## β-Cr2N (P-31m), +1.5% biaxial strain in the (0001) plane, other dimensions held
DFT (PBEsol) results
average nearest-neighbor distance: 1.919 Å
distance from nitrogen to the closest atom in its first coordination shell: 1.914 Å
d_max from N to its first coordination shell: 1.937 Å

## monoclinic Sn3SeTe2 (C2/m), +1.6% uniaxial strain along [010], other dimensions held
r2SCAN meta-GGA results
average nearest-neighbor distance: 3.081 Å
distance from tin to the closest atom in its first coordination shell: 3.030 Å
d_max from Sn to its first coordination shell: 3.238 Å

## monoclinic zirconium tungsten tin sulfide (ZrWSn2S8) (C2/m), +1.12% shear strain between [010] and [001]
r2SCAN meta-GGA results
average nearest-neighbor distance: 2.482 Å
distance from tin to the closest atom in its first coordination shell: 2.589 Å
d_max from Sn to its first coordination shell: 2.628 Å

## monoclinic Ge3Si (C2/m), +3% uniaxial strain along [001], other dimensions held
DFT-LDA results
average nearest-neighbor distance: 2.415 Å
distance from silicon to the closest atom in its first coordination shell: 2.386 Å
d_max from Si to its first coordination shell: 2.444 Å

## rhombohedral Nb-Mo-Pt-Al compound Nb3Mo3PtAl (R3), +2% uniaxial strain along [0001], other dimensions held
DFT (PBE) results
average nearest-neighbor distance: 2.612 Å
distance from molybdenum to the closest atom in its first coordination shell: 2.539 Å
d_max from Mo to its first coordination shell: 3.176 Å

## monoclinic Ni-Fe compound Ni3Fe (C2/m), +1% biaxial strain in the (001) plane, other dimensions held
DFT (PBE) results
average nearest-neighbor distance: 2.508 Å
distance from iron to the closest atom in its first coordination shell: 2.515 Å
d_max from Fe to its first coordination shell: 2.528 Å

## rhombohedral scandium gallium oxide (ScGa3O6) (R3), +2.25% uniaxial strain along [11-20], other dimensions held
DFT (PBE) results
average nearest-neighbor distance: 1.974 Å
distance from gallium to the closest atom in its first coordination shell: 1.950 Å
d_max from Ga to its first coordination shell: 2.185 Å

## rhombohedral Ge9Si (R3m), -3.6% biaxial strain in the (0001) plane, other dimensions held
DFT (PBEsol) results
average nearest-neighbor distance: 2.378 Å
distance from silicon to the closest atom in its first coordination shell: 2.361 Å
d_max from Si to its first coordination shell: 2.369 Å

## orthorhombic Sn3GeSi2N8 (Imm2), -2.4% biaxial strain in the (010) plane, other dimensions held
DFT (PBEsol) results
average nearest-neighbor distance: 1.916 Å
distance from silicon to the closest atom in its first coordination shell: 1.835 Å
d_max from Si to its first coordination shell: 2.007 Å

## GaIn4AlTe3Se3, nanosheet, +1.5% biaxial strain in its plane
r2SCAN meta-GGA results
average nearest-neighbor distance: 2.606 Å
out-of-plane distance between the outermost atoms: 5.421 Å
distance from gallium to the closest atom in its first coordination shell: 2.533 Å
d_max from Ga to its first coordination shell: 2.736 Å

## trigonal TiHf2S3Se3 (P3m1), +2.4% biaxial strain in the (0001) plane, other dimensions held
PBE+D3(BJ) results
average nearest-neighbor distance: 2.559 Å
distance from titanium to the closest atom in its first coordination shell: 2.453 Å
d_max from Ti to its first coordination shell: 2.619 Å

## monoclinic indium copper oxide (InCu7O4) (P2/m), +3% uniaxial strain along [001], other dimensions held
DFT (PBE) results
average nearest-neighbor distance: 1.938 Å
distance from indium to the closest atom in its first coordination shell: 2.575 Å
d_max from In to its first coordination shell: 2.575 Å

## tetragonal strontium calcium titanium oxide (SrCaTi2O6) (I-42m), -3.6% biaxial strain in the (001) plane, other dimensions held
r2SCAN meta-GGA results
average nearest-neighbor distance: 2.017 Å
distance from oxygen to the closest atom in its first coordination shell: 1.899 Å
d_max from O to its first coordination shell: 1.957 Å

## rhombohedral sodium niobium oxide (NaNbO3) (R3m)
DFT (PBEsol) results
remark: doubtful
average nearest-neighbor distance: 2.004 Å

## monoclinic niobium oxide (NbO2) (C2/m), +2.4% biaxial strain in the (100) plane, other dimensions held
r2SCAN meta-GGA results
average nearest-neighbor distance: 1.953 Å
distance from niobium to the closest atom in its first coordination shell: 1.780 Å
d_max from Nb to its first coordination shell: 2.542 Å

## tetragonal W-Ru compound WRu (P4/mmm), on the lattice of NbRu
DFT (PBEsol) results
average nearest-neighbor distance: 2.725 Å
mean distance d_avg of the 14 nearest atoms from the W site: 2.904 Å

## AgIn (P-6m2), +2% biaxial strain in the (11-20) plane, other dimensions held
DFT (PBEsol) results
average nearest-neighbor distance: 2.959 Å
distance from silver to the closest atom in its first coordination shell: 2.959 Å
d_max from Ag to its first coordination shell: 3.238 Å

## monoclinic Ge5SnN8 (Pm), +1% biaxial strain in the (100) plane, other dimensions held
DFT (PBE) results
average nearest-neighbor distance: 1.877 Å
distance from tin to the closest atom in its first coordination shell: 1.990 Å
d_max from Sn to its first coordination shell: 2.051 Å

## trigonal indium gallium aluminum nitride (In2GaAl5N8) (P3m1), +1.6% biaxial strain in the (0001) plane, other dimensions held
DFT (PBE) results
average nearest-neighbor distance: 1.948 Å
distance from gallium to the closest atom in its first coordination shell: 1.963 Å
d_max from Ga to its first coordination shell: 2.005 Å

## trigonal iron cobalt selenide (Fe5CoSe6) (P-3m1), +1.5% uniaxial strain along [11-20], other dimensions held
DFT (PBE) results
average nearest-neighbor distance: 2.487 Å
distance from selenium to the closest atom in its first coordination shell: 2.505 Å
d_max from Se to its first coordination shell: 2.613 Å

## rhombohedral zinc titanium oxide (ZnTiO3) (R-3), on the lattice of CdTiO3
DFT (PBE) results
average nearest-neighbor distance: 1.925 Å
mean distance d_avg of the 6 nearest atoms from the Zn site: 2.408 Å

## trigonal Au-Pd-In compound AuPd3In4 (P3m1), on the lattice of AuCu3In4
DFT (PBEsol) results
average nearest-neighbor distance: 2.701 Å
mean distance d_avg of the 6 nearest atoms from the Pd site: 2.701 Å

## Ga4P2AsSb (Cm), on the lattice of In4P2AsSb
DFT (PBE) results
average nearest-neighbor distance: 2.606 Å
mean distance d_avg of the 4 nearest atoms from the Ga site: 2.680 Å

## weberite-type TaY3O7 (C2221), +2.25% shear strain between [010] and [001]
DFT (PBEsol) results
average nearest-neighbor distance: 2.087 Å
distance from yttrium to the closest atom in its first coordination shell: 2.194 Å
d_max from Y to its first coordination shell: 2.430 Å

## orthorhombic vanadium tungsten nitride (VWN2) (Imm2), +2.4% uniaxial strain along [001], other dimensions held
DFT (PBE) results
average nearest-neighbor distance: 2.143 Å
distance from vanadium to the closest atom in its first coordination shell: 2.149 Å
d_max from V to its first coordination shell: 2.153 Å

## orthorhombic Hf-Zr-Mn compound Hf4Zr3Mn (Pmm2), +3.38% shear strain between [001] and [010]
DFT (PBE) results
average nearest-neighbor distance: 2.997 Å
distance from hafnium to the closest atom in its first coordination shell: 2.911 Å
d_max from Hf to its first coordination shell: 3.253 Å

## lead oxide (PbO), nanosheet
DFT (PBE) results
average nearest-neighbor distance: 2.349 Å
out-of-plane distance between the outermost atoms: 2.387 Å
lattice constant a: 4.045 Å
mean distance d_avg of the 4 nearest atoms from the Pb site: 2.349 Å

## tetragonal PbCsCl2Br (P4/mmm), -3% uniaxial strain along [100], other dimensions held
DFT (PBEsol) results
average nearest-neighbor distance: 3.024 Å
distance from bromine to the closest atom in its first coordination shell: 2.951 Å
d_max from Br to its first coordination shell: 2.951 Å

## GeSiO4 (Cmmm), +2.25% shear strain between [001] and [100]
DFT (PBEsol) results
average nearest-neighbor distance: 1.806 Å
distance from oxygen to the closest atom in its first coordination shell: 1.798 Å
d_max from O to its first coordination shell: 1.926 Å

## cubic Pd-Fe compound Pd3Fe (Pm-3m), on the lattice of Ni3Fe
DFT (PBE) results
average nearest-neighbor distance: 2.504 Å
mean distance d_avg of the 12 nearest atoms from the Pd site: 2.504 Å

## FeRuCSe, nanosheet, on the lattice of RuFeCTe
DFT (PBEsol) results
average nearest-neighbor distance: 2.119 Å
out-of-plane distance between the outermost atoms: 5.231 Å
mean distance d_avg of the 6 nearest atoms from the Se site: 2.648 Å

## Co2GeSi (P21), -2.4% biaxial strain in the (100) plane, other dimensions held
DFT (PBE) results
average nearest-neighbor distance: 2.317 Å
distance from silicon to the closest atom in its first coordination shell: 2.298 Å
d_max from Si to its first coordination shell: 2.816 Å